Computed values

crystal; space group; system; measured; theory; remark; result
CdMgSeTe; R3m; -; -; DFT-PBEsol; -; calculated direct band gap 0.950 eV
CuAlW2O8; P-3m1; -; -; DFT-PBEsol; -; "frequency of the lowest Γ-point optical mode (negative values denote imaginary frequencies) -99.48 1/cm; direction-averaged optical dielectric constant 4.432; strong-absorption edge at α = 10 × 10⁴ cm⁻¹ 2.037 eV; reflectance (589 nm) 23.40 %; refractive index at 589 nm 2.708; extinction coefficient at 589 nm 0.626"
Pb7Se3Te4; R-3m; -0.8% uniaxial strain along [0001]; -; DFT-PBEsol; doubtful; me* 0.12 mₑ
TiNbGa2As2 (titanium niobium gallium arsenide); P4mm, #99; -; -; DFT-HSE06; -; "mean density of states in a window of roughly ±0.2 eV centred on EF 0.362 states/eV per atom; VRH shear modulus G 62.06 GPa; E_Hill 159.9 GPa; single-crystal elastic constant C11 212.5 GPa; single-crystal elastic constant C12 109.9 GPa; single-crystal elastic constant C13 65.08 GPa"
Zn2HgTe3; P1; -; -; DFT-r2SCAN; -; mean atomic volume 28 A^3/atom
intermetallic MnCo3Ga2; P-3m1, #164; -1.2% [1-100] uniaxial strain; -; DFT-r2SCAN; -; calculated band gap 0.0 eV
Hg7S5SeTe; R3m, #160; -; -; PET-OMat-S (machine-learned potential); -; "single-crystal elastic constant C44 12.73 GPa; Poisson's ratio (Voigt–Reuss–Hill average) 0.351; longitudinal wave speed cL in a polycrystal 2.947 km s⁻¹; S-wave velocity of the polycrystalline material 1.411 km s⁻¹; elastic-constant Debye temperature TD 154.0 K"
Al5S4Si; I4/m, #87; -; -; HISS; doubtful: this method may have relaxed the cell to another structure than the given one; mean density of states in a window of roughly ±0.2 eV centred on EF 0.175 states/eV per atom
ZnVAlO4 (zinc vanadium aluminum oxide); Imma, #74; non-spin-polarized; -; DFT-r2SCAN; -; "a-axis lattice constant 5.872 Å; b lattice parameter 5.528 Å; c-axis length 8.472 Å; D_calc 5.007 g/cm3; average nearest-neighbor distance 1.925 Å"
As5B6Sb; Cm, #8; -; -; DFT-HSE06; -; calculated direct band gap 1.754 eV
Ge6SSe4Te; Cm; at 1.5 GPa; -; DFT-PBEsol; -; mean atomic volume 22 A^3/atom
Ag2CoSiTe4; I-42m, #121; -; -; MACE-MPA-0 (machine-learned potential); without LO-TO splitting; highest phonon wavenumber at q = 0 (without LO–TO splitting) 270 1/cm
Ba6P5Sb; P31m, #157; -; -; BLYP; -; directional harmonic mean hole mass ⟨1/mh*⟩⁻¹ 0.670 mₑ
intermetallic Ni3Co; P63/mmc, #194; (0001) plane strained biaxially by +1.2%; -; PBEsol+DMFT; -; "highest long-lived on-site d-electron moment in the paramagnetic (PM) phase 1.257 μ_B; maximum equal-time d-shell moment 1.746 μ_B; effective mass enhancement 2.540"
SrTiH4 (strontium titanium hydride); R-3m, #166; P = 2 GPa; -; PET-MAD-S 1.6 (machine-learned potential); without LO-TO splitting; highest phonon wavenumber at q = 0 (without LO–TO splitting) 1413 1/cm
SrRuS3; Pnma; -; -; DFT-r2SCAN; -; magnetization M 0.4 μB/atom
FrK2Au3Sb2; R-3m; on the lattice of FrK2Ag3Sb2; -; DFT-PBEsol; -; calculated direct band gap 0.779 eV
Al4As4GaN; Imm2, #44; -; -; DFT-r2SCAN; -; "a-axis lattice constant 3.868 Å; b lattice parameter 19.39 Å; c-axis length 5.334 Å; D_calc 4.079 g/cm3; average nearest-neighbor distance 2.241 Å"
Be2Cl3I; Cm; -; -; PBEsol+D3(BJ); -; mean atomic volume 24 A^3/atom
CaBi2SiO6; R3; -; -; DFT (LDA); -; ΔHf -2.4 eV/atom
BNi4Pb; P4/mmm, #123; -; -; DFT-PBEsol; -; ΔHf 0.0 eV/atom
Ni4S (nickel sulfide); P-421c, #114; -; -; mBEEF; doubtful: it includes the strain energy of another functional's geometry; ΔHf 0.0 eV/atom
hexagonal CW; P-6m2, #187; (11-20) plane strained biaxially by +1.5%; unstrained CW (P-6m2): band gap = 0 eV (a metal, no gap); DFT-HSE06; -; calculated band gap 0.0 eV
Nb2Pt2S7Te; Pm, #6; -; -; rVV10; -; ΔHf -0.7 eV/atom
intermetallic Hf2OsAl3; P63/mmc, #194; -; -; DFT-HSE06; -; frequency of the lowest Γ-point optical mode (negative values denote imaginary frequencies) 75.80 1/cm
ZnV2Se4; C2/m; -; -; DFT-r2SCAN; -; mean density of states in a window of roughly ±0.2 eV centred on EF 0.443 states/eV per atom
Sc3Ga2Al3P8; Cmm2; +0.8% biaxial strain in the (001) plane; -; TPSS; -; me* 0.36 mₑ
Mg2PbSe2Te; Cmc21, #36; lattice fixed to that of Mg2CdSe2Te; -; DFT-HSE06; -; "calculated direct band gap 2.684 eV; directional harmonic mean hole mass ⟨1/mh*⟩⁻¹ 0.762 mₑ"
6H hexagonal perovskite Ba3O9SrTa2; -; -; -; DFT-r2SCAN; -; me* 1.43 mₑ
SiSn; P63mc, #186; -; -; WC; doubtful: the gap is so narrow that the bands may be crossed or inverted; calculated direct band gap 0.099 eV
Cu2CdCl4 (copper cadmium chloride); I-42m, #121; lattice fixed to that of Cu2ZnCl4; -; DFT-r2SCAN; -; calculated band gap 1.1 eV
CrNi5P (chromium nickel phosphide); P4/mmm, #123; -; -; MACE-MPA-0 (machine-learned potential); -; ΔHf -0.2 eV/atom